Computed values

ordered Cd₀.₈₇₅Hg₀.₁₂₅O (space group Cmmm, No. 65) / rev-vdW-DF2 / enthalpy of mixing ΔH_mix from the Pnma end members HgO and CdO 17.05 meV atom⁻¹
ordered Cd₀.₂₅Hg₀.₇₅O (space group Pm, No. 6) / MACE-MPA-0 (machine-learned potential) (remark: doubtful: it includes the strain energy of another functional's geometry) / enthalpy of mixing ΔH_mix from the Pnma end members HgO and CdO 42.38 meV atom⁻¹